Simulation summary

## Sr-Sc-Pt compound SrSc2Pt2 [I4/mmm]
r2SCAN meta-GGA results
C11: 113 GPa
C12: 70.6 GPa
C13: 67.1 GPa
C33: 121 GPa
C44: 22.1 GPa
C66: 36.1 GPa

## MnPd11 [Immm]
r2SCAN meta-GGA results
C44: 82.6 GPa
C55: 86.0 GPa
C66: 88.9 GPa

## Ba2BiTe4 (barium bismuth telluride) [C2/m]
r2SCAN+rVV10 results
remark: elastically unstable
C44: 17.8 GPa
C55: 20.4 GPa
C66: 1.1 GPa
C15: -3.2 GPa
C25: -1.3 GPa
C35: -8.0 GPa

## C9H9Br3 [P-1]
r2SCAN+rVV10 results
C24: 1.0 GPa
C25: -2.1 GPa
C26: -0.4 GPa
C34: 0.6 GPa
C35: -6.5 GPa
C36: -1.3 GPa